Simulation summary

trigonal SrScPt2Ga2 (P-3m1) / PET-MAD-S 1.6 (machine-learned potential) / bulk modulus B: 81 GPa
triclinic MoW3O12 (P1) / HSE06 / cell volume per atom: 13.7 Å3/atom
orthorhombic ZnGaSnSb3 (Imm2) / PBEsol / calculated Eg: 0.00 eV
Ba2ErPO6 (Fm-3m), +1.6% uniaxial strain along [110] / PET-OMat-S (machine-learned potential) / E(ε) − E(0): 2.447 meV/atom / applied uniaxial stress (σ > 0 for tension): 3.691 GPa
orthorhombic BaAg2SiS4 (I222) / SCAN / electron band mass: 0.28 m_e
monoclinic Rb3Bi3Te2SSe3 (Cm) / HSE06 / average Rb-site bond length (6 nearest neighbors): 3.522 Å
orthorhombic K2AuBr2Cl2 (Cmmm) / HSEsol / cell volume per atom: 30.7 Å3/atom
orthorhombic Mo3WIr2Cu2 (C222) / vdW-DF-C09 / near-Fermi-level density of states (DOS, window half-width ≈ 0.4 eV): 0.955 states/eV per atom